DFT results

the magnesium cadmium zinc oxide MgCd4ZnO6 in Cm was studied in PBE, where its energy of mixing from Mg5ZnO6 and Cd5ZnO6 in the C2/m structure equals 26.02 meV/atom.